## solid Ga2(C11H19N2)(OMe)(Me)4 (C11H19N2 has SMILES CC(C)(C)c1cc(C(C)(C)C)[n-]n1), P21/c molecular crystal with 4 formula units in the primitive unit cell
rev-vdW-DF2 results
shortest intermolecular Ga-C contact: 4.35 Å